First-principles data

With PBEsol, we obtain for Nb2CN in #44 a DOS near EF (about ±0.4 eV) of 0.493 states/eV per atom.
Calculations on RuMnAs in #189 with r2SCAN yield a DOS near EF (about ±0.4 eV) of 0.338 states/eV per atom, a spin polarization near EF of -25.22 % and a maximum local spin moment of 3.931 μB.
With AM05, we obtain for TaNbN2 in Imm2 a DOS near EF (about ±0.4 eV) of 0.094 states/eV per atom.
Calculations on a neutral Ge vacancy (V_Ge) in TaGe2 (tantalum digermanide) in #153 (27-atom host supercell) with r2SCAN yield a DOS near EF (about ±0.4 eV) of 0.304 states/eV per atom.
Calculations on a neutral O interstitial defect (O_i) in Ni3PtSi4 in #38 (32-atom host supercell) with LDA yield a DOS near EF (about ±0.4 eV) of 0.281 states/eV per atom.
With r²SCAN+rVV10, we obtain for substitutional Bi on the Sn site (Bi_Sn) (site 5 of 6) in Sn6Ge3Si5 in #1 (1 out of 12) (remark: doubtful) a DOS near EF (about ±0.4 eV) of 0.144 states/eV per atom.
Calculations on a sheet of WMoAs2I2 with optB88-vdW yield a DOS near EF (about ±0.4 eV) of 0.460 states/eV per atom.
Calculations on NiNbSi in #216 with LDA (remark: doubtful) yield a DOS near EF (about ±0.4 eV) of 0.806 states/eV per atom.
Calculations on substitutional Co on the Fe site (Co_Fe) in L12 PtFe3 in #221 (16.7% Co-doped) with PBE yield a DOS near EF (about ±0.4 eV) of 1.043 states/eV per atom, a spin polarization near EF of -50.76 %, a total magnetization of the cell of 15.92 μB and a maximum local spin moment of 2.723 μB.
Calculations on a neutral Mo vacancy (V_Mo) in MoW2N3 in #187 (24-atom supercell at +2% (0001) epitaxial strain) with PBEsol yield a DOS near EF (about ±0.4 eV) of 0.459 states/eV per atom.
With PW91, we obtain for Pt (platinum) in #225 a DOS near EF (about ±0.4 eV) of 1.565 states/eV per atom, an isotropically averaged Drude plasma energy of 8.419 eV and a product of resistivity and electron mean free path, averaged over directions of 3.629 10⁻¹⁶ Ω m². When it is measured, the plasma energy is 6.6 eV (300 K, infrared Drude fit).
Calculations on Ga substituting for Zn in CuZnO2 in P3m1 (11.1% Ga) with PBEsol yield a DOS near EF (about ±0.4 eV) of 0.688 states/eV per atom.
Calculations on a neutral Th vacancy (V_Th) in Ru3ThB2 in #191 (36-atom host supercell) with PBEsol yield a DOS near EF (about ±0.4 eV) of 0.658 states/eV per atom.
With WC, we obtain for substitutional Pb on the Sb site (Pb_Sb) (5-fold site) in Pd2LaSb2 in #129 (25% Pb-doped) a DOS near EF (about ±0.4 eV) of 0.445 states/eV per atom.
Calculations on a neutral Si vacancy in NbSi2 in P3212 (27-atom cell) with PBEsol (remark: doubtful: the average over energy may be far from the value at the Fermi level itself, and can even change the other way) yield a DOS near EF (about ±0.4 eV) of 0.351 states/eV per atom.
With LDA, we obtain for Pb substituting for In (next to 9 In and 3 Sn) in Ag3In3Sn2 in P3m1 (1 in 12) a DOS near EF (about ±0.4 eV) of 0.389 states/eV per atom.
With PBEsol, we obtain for Ti3Co3SiGe2 in P-6 a DOS near EF (about ±0.4 eV) of 0.783 states/eV per atom, a spin polarization near EF of 0.94 % and a maximum local spin moment of 0.064 μB.
With PBEsol, we obtain for ordered Sb2Se0.5STe1.5 in #8 a DOS near EF (about ±0.4 eV) of 0.306 states/eV per atom.
Calculations on β-titanium(III) chloride with rev-vdW-DF2 yield a DOS near EF (about ±0.4 eV) of 0.507 states/eV per atom.
With optB88-vdW, we obtain for substitutional P on the S site (P_S) (next to 3 Ta) in WTaS4 in #187 (1 out of 16) a DOS near EF (about ±0.4 eV) of 0.352 states/eV per atom.
Calculations on substitutional Zn on the Mg site (Zn_Mg) (site 2 of 3) in MgSi in #2 (1 out of 18) with PBEsol yield a DOS near EF (about ±0.4 eV) of 0.280 states/eV per atom.
With r²SCAN+D3(BJ), we obtain for a neutral S vacancy (V_S) (next to 1 Ta and 2 Zr) in ZrTaS4 in #10 (24-atom host supercell) a DOS near EF (about ±0.4 eV) of 0.413 states/eV per atom.
Calculations on C14 zirconium dialuminide in #194 with revTPSS yield a DOS near EF (about ±0.4 eV) of 0.377 states/eV per atom.
With PBEsol, we obtain for Ni3Pt3Fe2 in #25 a DOS near EF (about ±0.4 eV) of 0.917 states/eV per atom, a spin polarization near EF of -47.97 % and a maximum local spin moment of 3.029 μB.
With PBE, we obtain for SiC (carborundum) in #6 a DOS near EF (about ±0.4 eV) of 0.130 states/eV per atom.
With r2SCAN, we obtain for substitutional Ag on the Cd site (Ag_Cd) (next to 3 S and 3 Se) in Mg2Cd4S3Se3 in #164 (8.33% Ag-doped) (remark: doubtful) a DOS near EF (about ±0.4 eV) of 0.142 states/eV per atom.
With revPBE, we obtain for substitutional As on the Si site (As_Si) (next to 6 Mn and 3 Ta) in MnTaSi in #157 (1 out of 9) a DOS near EF (about ±0.4 eV) of 0.682 states/eV per atom, a spin polarization near EF of 12.19 %, a total magnetization of the cell of 5.649 μB and a maximum local spin moment of 0.742 μB.
With PBEsol, we obtain for substitutional S on the Sb site (S_Sb) in ordered InP0.5Sb0.5 in #156 (11.1% S-doped) (remark: doubtful) a DOS near EF (about ±0.4 eV) of 0.115 states/eV per atom.
With PBE+D3, we obtain for substitutional Rb on the Ba site (Rb_Ba) in Al4Ba in #71 (20% Rb doping, -3% biaxial strain in the (100) plane) a DOS near EF (about ±0.4 eV) of 0.291 states/eV per atom.
With PBE, we obtain for W substituting for Ti (site 2 of 2) in Hf2Ti3C5 in R-3m (11.1% W) a DOS near EF (about ±0.4 eV) of 0.211 states/eV per atom.
Calculations on TaNbCo4 in P-3m1 with SCAN yield a DOS near EF (about ±0.4 eV) of 1.290 states/eV per atom, a spin polarization near EF of -14.77 % and a maximum local spin moment of 1.647 μB.
Calculations on fcc metallic lithium with rSCAN yield a DOS near EF (about ±0.4 eV) of 0.482 states/eV per atom, a modulus of rigidity (Hill average) of 5.42 GPa, a Hill-averaged Young's modulus of 14.23 GPa, an elastic constant C11 of 15.13 GPa, an elastic constant C12 of 11.43 GPa and an elastic constant C44 of 10.71 GPa. When Li (Im-3m) is measured, the shear modulus is 4.22 GPa. When Li (β (bcc, A2), Im-3m) is measured, the Young's modulus is 11.4 GPa.